compound & symmetry & method & remark & result \\
\hline
tetragonal Hg$_2$GeSe$_4$ & I-4, No. 82 & r2SCAN+rVV10 & - & electron effective mass 0.10 mₑ \\
cubic La-Co-Zn compound La$_4$CoZn & F-43m, No. 216 & DFT (r2SCAN) & - & CIE L* 85; CIE 1976 a* coordinate -1; CIELAB b* 3; CIELAB chroma 3 \\
orthorhombic calcium yttrium manganese oxide CaYMn$_2$O$_6$ & Pmn2$_1$, No. 31 & r2SCAN+U & - & DOS at E$_F$ 0.14 per eV per atom \\
Y2Rh3PdGa4 & P-4m2 & DFT (r2SCAN) & - & theoretical band-gap energy 0.00 eV \\
tetragonal Y-Ir-Au-Al compound Y$_2$IrAu$_3$Al$_4$ & P-4m2, No. 115 & DFT (r2SCAN) & metallic, and in good metals electrons carry most of the heat & Pugh's ductility index (B/G) 3.00; longitudinal elastic wave velocity (v$_l$) 4.25 km s⁻¹; speed of sound (transverse waves) 2.04 km s⁻¹; Debye velocity 2.30 km s⁻¹; Θ$_D$ 257 K; theoretical minimum κ$_L$ 0.65 W m⁻¹ K⁻¹ \\
hexagonal Y-Rh-Ag-In compound Y$_3$Rh$_2$AgIn$_3$ & P-62m, No. 189 & DFT (r2SCAN) & - & average volume per atom 21.7 Å^3/atom \\
Mn4Pd15Au & P4/mmm & DFT (r2SCAN) & - & bandgap calculated with spin–orbit coupling (SOC) 0.00 eV \\
tetragonal FrLiZnPo$_2$ & I-4m2, No. 119 & r2SCAN+rVV10 shifted to the HSE06 gap & - & theoretical energy difference ΔE (absorption onset minus band gap) 0.08 eV; energy at which direct absorption first reaches 10 per micrometre 2.46 eV; 589 nm absorption coefficient due to k-conserving transitions 5.1 per μm; theoretical maximum power conversion efficiency of a 0.5 μm thick solar cell from direct absorption 30.4 % \\
rhombohedral sodium titanium bromide Na$_6$TiBr$_8$ & R-3m, No. 166 & r2SCAN+U+rVV10 & - & theoretical band-gap energy 2.29 eV \\
hexagonal V$_4$SnGeC$_2$ & P-6m2, No. 187 & DFT (r2SCAN) & - & net magnetization 0.07 Bohr magnetons per atom \\
monoclinic Sc$_4$Bi$_2$AsTe & P2/m, No. 10 & r2SCAN+rVV10 & - & number of 4s electrons per arsenic atom in filled states 1.6; DOS-weighted average of E − E$_F$ over occupied As 4s states -11.35 eV; number of 4p electrons per arsenic atom in filled states 4.2; DOS-weighted average of E − E$_F$ over occupied As 4p states -3.30 eV; number of 5s electrons per tellurium atom in filled states 1.7; DOS-weighted average of E − E$_F$ over occupied Te 5s states -12.83 eV \\
tetragonal silver lead indium fluoride AgPbInF$_6$ & P4$_2$nm, No. 102 & DFT (r2SCAN) & - & splitting of the top two valence bands 0.00 eV \\
Ba2V2O7 & C2/m & DFT (r2SCAN) & - & nearest-neighbour V–O distance 1.68 Å; nearest-neighbour Ba–O distance 2.67 Å \\
CrSnO4 & C2/m & r2SCAN+U & - & electric field gradient V$_{zz}$ at Cr -5.77 ×10²¹ V/m²; η$_Q$(Cr) 0.15; Cr quadrupolar coupling magnitude 20.9 MHz; highest nuclear quadrupole resonance frequency of chromium 10.5 MHz; electric field gradient V$_{zz}$ at Sn -4.72 ×10²¹ V/m²; η$_Q$(Sn) 0.52 \\
CaNbWO6 & Pc & r2SCAN+U & - & elastic modulus c$_{11}$ 208 GPa; elastic modulus c$_{12}$ 152 GPa; elastic modulus c$_{13}$ 93.0 GPa; elastic modulus c$_{22}$ 214 GPa; elastic modulus c$_{23}$ 96.9 GPa; elastic modulus c$_{33}$ 348 GPa \\
monoclinic Gd(CN$_2$)Cl & P2$_1$/m, No. 11 & DFT (r2SCAN) & - & energy separation to the next valence band of the same spin 0.06 eV \\
orthorhombic zirconium palladium silicide Zr$_2$Pd$_8$Si & Immm, No. 71 & DFT (r2SCAN) & - & Drude plasma frequency 2.91 eV; root mean square (RMS) electron velocity on the Fermi surface 3.91 ×10⁵ m/s; ρ$_{0λ}$ product 26.4 ×10⁻¹⁶ Ω m²; lowest free-carrier plasma energy 2.02 eV; largest principal value of ω$_p$ 3.63 eV; figure of merit ρλ along the optimal transport axis 15.9 ×10⁻¹⁶ Ω m² \\
rhombohedral rhodium gallium germanide Rh$_4$GaGe$_3$ & R3, No. 146 & DFT (r2SCAN) & - & Drude plasma frequency 2.94 eV; root mean square (RMS) electron velocity on the Fermi surface 2.77 ×10⁵ m/s; ρ$_{0λ}$ product 16.6 ×10⁻¹⁶ Ω m²; lowest free-carrier plasma energy 2.92 eV; largest principal value of ω$_p$ 2.96 eV; figure of merit ρλ along the optimal transport axis 16.2 ×10⁻¹⁶ Ω m² \\
tetragonal sodium aluminum oxide NaAlO$_2$ & P4$_1$2$_1$2, No. 92 & hybrid DFT (HSE06) & - & theoretical smallest valence-to-conduction band separation at the same k-point 5.46 eV; bandgap calculated with spin–orbit coupling (SOC) 5.46 eV \\
orthorhombic Co-Ni-Pt compound Co$_4$NiPt & Pmmm, No. 47 & DFT (r2SCAN) & - & Ni local moment 0.83 μB; Pt local moment 0.38 μB \\
TbCu3Fe4O12 & Im-3 & r2SCAN+U & - & Pugh's ductility index (B/G) 2.06; longitudinal elastic wave velocity (v$_l$) 7.41 km s⁻¹; speed of sound (transverse waves) 4.03 km s⁻¹; Debye velocity 4.49 km s⁻¹; Θ$_D$ 621 K; theoretical minimum κ$_L$ 1.9 W m⁻¹ K⁻¹ \\
rhombohedral Y$_8$As$_4$PS$_3$ & R-3m, No. 166 & DFT (r2SCAN) & - & average Bader volume of Y 15.4 Å3; average Bader volume of As 32.4 Å3; average Bader volume of P 31.2 Å3; average Bader volume of S 28.7 Å3 \\
Ni5RhZn6 & Cmmm & DFT (r2SCAN) & - & CIE L* 81; CIE 1976 a* coordinate -1; CIELAB b* 9; CIELAB chroma 9 \\
TiFeRh2 & P4/mmm & DFT (r2SCAN) & - & real part ε$_1$ of the complex permittivity for 633 nm light 9.9; imaginary permittivity ε″ at 633 nm 34 \\
hexagonal Sr-Al compound Sr$_4$Al$_5$ & P6$_3$/mmc, No. 194 & DFT (r2SCAN) & - & elastic modulus c$_{11}$ 77.5 GPa; elastic modulus c$_{12}$ 17.3 GPa; elastic modulus c$_{13}$ 19.7 GPa; elastic modulus c$_{33}$ 64.2 GPa; elastic modulus c$_{44}$ 22.7 GPa \\
Mg4HfPd15 & P4/mmm & DFT (r2SCAN) & - & average Bader volume of Mg 5.4 Å3; average Bader volume of Hf 12.2 Å3; average Bader volume of Pd 18.2 Å3 \\
monoclinic La$_4$IrPTe$_2$ & P2/m, No. 10 & r2SCAN+rVV10 & - & DOS at the Fermi level (SOC included) 0.64 per eV per atom \\
orthorhombic Co-Rh-Ir compound Co$_2$Rh$_3$Ir$_3$ & Immm, No. 71 & DFT (r2SCAN) & - & number of 3d electrons per cobalt atom in filled states 7.6; DOS-weighted average of E − E$_F$ over occupied Co 3d states -2.88 eV; number of 4d electrons per rhodium atom in filled states 8.2; DOS-weighted average of E − E$_F$ over occupied Rh 4d states -3.34 eV; number of 5d electrons per iridium atom in filled states 7.9; DOS-weighted average of E − E$_F$ over occupied Ir 5d states -3.64 eV \\
orthorhombic Y-Sc-Al compound YScAl & Cmcm, No. 63 & DFT (r2SCAN) & - & CIE L* 78; CIE 1976 a* coordinate 0.00; CIELAB b* 0.00; CIELAB chroma 0.00 \\
tetragonal yttrium ruthenium arsenide YRu$_2$As$_2$ & I4/mmm, No. 139 & DFT (r2SCAN) & - & average volume per atom 17.5 Å^3/atom \\
monoclinic Sc$_6$Sb$_2$As$_3$Te & C2/m, No. 12 & DFT (r2SCAN) & - & mean interband ε″ (800–2500 nm) 8.4 \\
tetragonal Y-Sc-Ag compound YScAg & I4mm, No. 107 & DFT (r2SCAN) & - & CIE L* 79; CIE 1976 a* coordinate -4; CIELAB b* 1; CIELAB chroma 4 \\